Mg<sub>3</sub>Sn<sub>2</sub>O<sub>7</sub> (space group Cmc2<sub>1</sub>), electron transport | HSE06 + SOC | thermopower at 900 K for a doping level of 1e+18 cm⁻³: -492 uV/K | thermopower at 900 K for a doping level of 1e+19 cm⁻³: -297 uV/K | thermopower at 900 K for a doping level of 1e+20 cm⁻³: -124 uV/K
ordered Cs<sub>0.5</sub>Li<sub>0.5</sub>NH<sub>2</sub>SO<sub>3</sub> (space group P-1) | DFT (r2SCAN) | ω<sub>LO</sub>,max: 3483 1/cm